First-principles data

Formula & Space group & Case & Functional & Result \\
\hline
ordered In0.5Al0.5P & P-4m2 & Ru_{In} center & hybrid DFT (HSE06) & distance from the Ru atom to its nearest neighbour, P (charge -2) 2.36 Å; displacement of the Ru atom from the lattice site (charge -2) 0.01 Å \\
GaAl3P4 & P-43m & Ru on Al's site, an ordered alloy & DFT (r2SCAN) & distance from the Ru atom to its nearest neighbour, P (charge +1) 2.29 Å; displacement of the Ru atom from the lattice site (charge +1) 0.01 Å; distance from the Ru atom to its nearest neighbour, P (charge 0) 2.30 Å; displacement of the Ru atom from the lattice site (charge 0) 0.07 Å; distance from the Ru atom to its nearest neighbour, P (charge -2) 2.34 Å; displacement of the Ru atom from the lattice site (charge -2) 0.01 Å \\